Calculated properties

RuPt2Ni2Al5 (P4mm), (110) surface, 6.4 Å film; r²SCAN; average distance from each atom to its closest neighbor: 2.506 Å; film thickness t from the outermost nuclear positions: 4.410 Å; minimum interatomic distance: 2.370 Å
RhCu (I41/amd), (110) surface plane, film thickness 11.7 Å; r²SCAN; average distance from each atom to its closest neighbor: 2.554 Å; film thickness t from the outermost nuclear positions: 10.42 Å; minimum interatomic distance: 2.499 Å